DFT results

Calculations on Ga4Sn2TeS (I-4) with DFT (LDA) yield a G_H of 27.70 GPa, an aggregate Young's modulus Y (VRH) of 70.48 GPa, a maximum zone-centre vibrational frequency of the computational cell of 255.3 cm^-1, a Poisson's ratio (Voigt–Reuss–Hill average) of 0.272, a longitudinal sound speed in the polycrystalline material of 4.060 km s⁻¹ and an isotropic aggregate V_S of 2.271 km s⁻¹.
Calculations on orthorhombic ordered In0.6Ga0.4As (#44) with DFT (PBEsol) yield a G_H of 31.59 GPa, an aggregate Young's modulus Y (VRH) of 80.64 GPa, a maximum zone-centre vibrational frequency of the computational cell of 249.0 cm^-1, a Poisson's ratio (Voigt–Reuss–Hill average) of 0.276, an empirical-model Hv of 4.770 GPa and a longitudinal sound speed in the polycrystalline material of 4.307 km s⁻¹.
Calculations on Zr4AgCu (P4/mmm) with MACE-MPA-0 (machine-learned potential) yield a G_H of 38.23 GPa, an aggregate Young's modulus Y (VRH) of 102.2 GPa, an elastic constant C11 of 157.9 GPa, an elastic constant C12 of 63.23 GPa, an elastic constant C13 of 93.84 GPa and an elastic constant C33 of 120.8 GPa.
Calculations on monoclinic Bi2Sb2S2TeSe3 (#8) with SevenNet-0+D3(BJ) (machine-learned potential) yield a G_H of 12.09 GPa, an aggregate Young's modulus Y (VRH) of 32.66 GPa, a maximum zone-centre vibrational frequency of the computational cell of 221.4 cm^-1, a BiSbSTe2–BiSbSSe2 mixing energy (Cm endmembers as reference) of -6.650 meV/atom and a Poisson's ratio (Voigt–Reuss–Hill average) of 0.351.
Calculations on ScRhCd4 (F-43m) with DFT (PBEsol) yield a G_H of 47.11 GPa, an aggregate Young's modulus Y (VRH) of 122.5 GPa, an elastic constant C11 of 170.9 GPa, an elastic constant C12 of 67.83 GPa, an elastic constant C44 of 44.36 GPa and a maximum zone-centre vibrational frequency of the computational cell of 288.2 cm^-1.
With PET-OMat-S+D3(BJ) (machine-learned potential), we obtain for triclinic RbCdSbBr5Cl (#1) a G_H of 4.61 GPa, an aggregate Young's modulus Y (VRH) of 11.75 GPa, a maximum zone-centre vibrational frequency of the computational cell of 218.5 cm^-1, a RbCdSbCl6–RbCdSbBr6 mixing energy (P312 endmembers as reference) of -1.927 meV/atom, a Poisson's ratio (Voigt–Reuss–Hill average) of 0.275 and a longitudinal sound speed in the polycrystalline material of 1.935 km s⁻¹.
Calculations on Cs2TiBr5I (I4mm) with PET-MAD-S 1.6 (machine-learned potential) yield a G_H of 5.21 GPa, an aggregate Young's modulus Y (VRH) of 13.54 GPa, an elastic constant C11 of 19.89 GPa, an elastic constant C12 of 4.73 GPa, an elastic constant C13 of 9.43 GPa and an elastic constant C33 of 14.84 GPa.
With PET-MAD-S 1.6 (machine-learned potential), we obtain for trigonal BGa3P3Sb (#156) a G_H of 43.79 GPa, an aggregate Young's modulus Y (VRH) of 111.0 GPa, an elastic constant C11 of 128.3 GPa, an elastic constant C12 of 51.40 GPa, an elastic constant C13 of 41.58 GPa and an elastic constant C33 of 196.7 GPa.
With DFT (PBEsol), we obtain for SnGeS2 (Cm) a G_H of 29.86 GPa, an aggregate Young's modulus Y (VRH) of 74.53 GPa, a Poisson's ratio (Voigt–Reuss–Hill average) of 0.248, a longitudinal sound speed in the polycrystalline material of 4.247 km s⁻¹, an isotropic aggregate V_S of 2.458 km s⁻¹ and a Debye temperature from elastic wave velocities of 292.3 K.
Calculations on Na2Mg2SbP (P4/nmm) (2 + 2 superlattice) with PET-OMat-S (machine-learned potential) yield a G_H of 17.89 GPa, an aggregate Young's modulus Y (VRH) of 45.16 GPa, an elastic constant C11 of 68.61 GPa, an elastic constant C12 of 6.22 GPa, an elastic constant C13 of 19.27 GPa and an elastic constant C33 of 57.71 GPa.
Calculations on hexagonal intermetallic WTaRh6 (#187) with MACE-MPA-0 (machine-learned potential) yield a G_H of 136.8 GPa, an aggregate Young's modulus Y (VRH) of 357.6 GPa, an elastic constant C11 of 535.9 GPa, an elastic constant C12 of 204.7 GPa, an elastic constant C13 of 200.8 GPa and an elastic constant C33 of 500.8 GPa.
Calculations on trigonal lutetium hafnium niobium oxide LuHfNbO6 (#163) with SevenNet-0 (machine-learned potential) yield a G_H of 67.00 GPa, an aggregate Young's modulus Y (VRH) of 174.6 GPa, an elastic constant C11 of 276.9 GPa, an elastic constant C12 of 136.0 GPa, an elastic constant C13 of 104.9 GPa and an elastic constant C33 of 157.3 GPa.
Calculations on LiAlSn2O6 (R3) with rigid-ion Morse (force field) yield a G_H of 100.6 GPa, an aggregate Young's modulus Y (VRH) of 250.6 GPa, an elastic constant C11 of 313.1 GPa, an elastic constant C12 of 106.1 GPa, an elastic constant C13 of 89.81 GPa and an elastic constant C33 of 284.0 GPa.
With PET-OMat-S (machine-learned potential), we obtain for orthorhombic intermetallic Zr2NbNi2 (#71) a G_H of 25.12 GPa, an aggregate Young's modulus Y (VRH) of 70.95 GPa, a Poisson's ratio (Voigt–Reuss–Hill average) of 0.412, a longitudinal sound speed in the polycrystalline material of 4.742 km s⁻¹, an isotropic aggregate V_S of 1.833 km s⁻¹ and a Debye temperature from elastic wave velocities of 238.6 K.
With SevenNet-l3i5 (machine-learned potential), we obtain for orthorhombic In5As3SO2 (#25) a G_H of 14.63 GPa, an aggregate Young's modulus Y (VRH) of 38.54 GPa, a maximum zone-centre vibrational frequency of the computational cell of 420.7 cm^-1, a Poisson's ratio (Voigt–Reuss–Hill average) of 0.317, a longitudinal sound speed in the polycrystalline material of 3.385 km s⁻¹ and an isotropic aggregate V_S of 1.752 km s⁻¹.
Calculations on triclinic MnScAlS2Se2 (#1) with DFT (PBEsol) yield a G_H of 9.82 GPa, an aggregate Young's modulus Y (VRH) of 26.51 GPa, a maximum zone-centre vibrational frequency of the computational cell of 410.9 cm^-1, a largest atomic spin magnetic moment of 4.075 μB, a Poisson's ratio (Voigt–Reuss–Hill average) of 0.350 and a longitudinal sound speed in the polycrystalline material of 3.543 km s⁻¹.